{"formula": "luzonite AlGa3As4", "sg": "P-43m, cubic", "case": "As-site I (I_As), atomically ordered alloy", "xc": "DD-RSH-CAM", "distance from the I atom to its nearest neighbour, Al (charge 0) [Å]": 2.71, "displacement of the I atom from the lattice site (charge 0) [Å]": 0.14}